{"compound": "N2Sr2Zn", "space_group": "I4/mmm", "system": "-1% biaxial strain in the (100) plane", "method": "GGA-PBEsol", "energy relative to the unstrained cell [meV/atom]": 2.099, "mean in-plane stress, positive in tension [GPa]": -1.757}